First-principles data

r2SCAN+U gives CuNi2Mn3(PO4)6 in #1 an electric field gradient V_zz at Cu of 29.8 ×10²¹ V/m², an asymmetry parameter of the electric field gradient at Cu of 0.06, a Cu quadrupolar coupling magnitude of 158 MHz and a Cu NQR frequency ν_NQR (highest line) of 79.2 MHz.
DFT-r2SCAN predicts that Ba2SrAl in #123 has an electric field gradient V_zz at Ba of 2.93 ×10²¹ V/m², an asymmetry parameter of the electric field gradient at Ba of 0.00, a Ba quadrupolar coupling magnitude of 16.7 MHz, a Ba NQR frequency ν_NQR (highest line) of 8.35 MHz, an electric field gradient V_zz at Sr of 1.98 ×10²¹ V/m² and an asymmetry parameter of the electric field gradient at Sr of 0.00.